wurtzite GaN (space group P63mc), Be on Ga's site next to Mg on Ga's site, net spin 0 μB at charge 0 and 1 μB at charge -1
functional: HSE06
remark: one charge is never the lowest (negative U); the spin is unsure; one vibration describes it poorly; from an extrapolated curve; such barriers missed their lab check, and real ones can be far lower
classical capture barrier from the configuration-coordinate curves (electron capture at charge 0): 0.06 eV
classical capture barrier from the configuration-coordinate curves (hole capture at charge -1): 0.32 eV